DFT results

With DFT-r2SCAN, we obtain for HfSc2BaO6 (P4/mmm) (using the BaAl2HfO6 cell parameters) a mean distance to the nearest neighbour of 2.003 Å and a mean distance from the Sc site to its 6 nearest neighbours of 1.891 Å.
With MACE-MPA-0 (machine-learned potential), we obtain for Li2HgSiSe3Te (P1) (P1 order with 50% unlike pairs) a transverse speed of sound in a polycrystal of 1.593 km/s and an elastic Debye temperature of 177.5 K.
With DFT-r2SCAN, we obtain for Mn5C3 (I4/mcm) a Poisson's ratio (Hill average) of 0.315, a longitudinal speed of sound in a polycrystal of 8.478 km/s, a transverse speed of sound in a polycrystal of 4.410 km/s and an elastic Debye temperature of 731.9 K.
With DFT (LDA), we obtain for CrP2Se6 (R3) (remark: doubtful: the average over energy may be far from the value at the Fermi level itself, and can even change the other way) a spin polarisation near the Fermi level of 85.89 %.
Calculations on Si2GeC3 (Cm) (+1.6% biaxial strain in the (100) plane, other dimensions held) with DFT-r2SCAN (remark: doubtful) yield a mean electron effective mass of 0.39 m_e.
Calculations on VNbIn2O8 (P2) with WC (remark: doubtful) yield a hole mass (harmonic mean over directions) of 1.246 m_e.
Calculations on NiFe7 (Pmmm) (biaxial ε_∥ = -0.75%, (001) plane) with DFT-HSE06 yield a volume of 12.1 Å³/atom.
With PET-OMat-S (machine-learned potential), we obtain for GaNiSe2 (P-4m2) (remark: without LO-TO splitting) a highest zone-center phonon frequency of 243 cm-1.
Calculations on ZnLuAlSe4 (I-4) (at 2 GPa) with DFT-PBEsol yield a volume of 22.3 Å³/atom.
With MACE-MPA-0 (machine-learned potential), we obtain for Ta6GeSb (Pm-3) a longitudinal speed of sound in a polycrystal of 4.681 km/s, a transverse speed of sound in a polycrystal of 2.283 km/s and an elastic Debye temperature of 292.6 K.
With DFT-r2SCAN, we obtain for Ni2Ge (P-62m) a lattice constant a of 6.480 Å, a lattice constant c of 2.893 Å, a density of 8.998 g/cm³, a mean distance to the nearest neighbour of 2.367 Å, a shortest distance from Ge to its first shell of neighbours of 2.325 Å and a longest distance from Ge to its first shell of neighbours of 2.497 Å.
Calculations on GaNbMnC (P-6m2) with PET-OMat-S (machine-learned potential) yield a lowest optical phonon at the zone centre (negative if imaginary) of 84.69 cm⁻¹.
With DFT (LDA), we obtain for PbSn3Pd2Ca2 (Cm) a density of states within about 0.2 eV of the Fermi level of 0.377 states/eV per atom.
Calculations on Sc2MgSe4 (P-42m) with DFT-HSE06 yield a formation energy of -1.57 eV/atom.
Calculations on Ni2RuTaO6 (R3) with DFT-HSE06 (remark: doubtful) yield a calculated band gap of 1.84 eV.
Calculations on SnAuCo (I4/mmm) with PBEsol+DMFT yield a largest lasting moment of a d shell in the paramagnet of 0.480 μB, a largest instantaneous moment of a d shell of 1.478 μB and a mass enhancement of the quasiparticles of 1.712.